With PBEsol, we obtain for the band of the C-C stretch of CH bonded to two C and Ru (mixed with the bend of CH bonded to two C and Ru; scissor of CH2 bonded to two C; the higher in wavenumber of 2 such; one mode per cell) at the reacting site after the step Ru(chd)(CO)3 → Ru(chd)(CO)2* + CO (chd = 1,3-cyclohexadiene) on alpha-cristobalite SiO2 (101) surface carrying 4.9 × 10¹⁴ single silanols/cm² (in-plane cell area of 1.6 nm²) (remark: such values missed their lab check in r2SCAN+rVV10; the product may have lower forms) a harm. freq. of 1418 cm-1.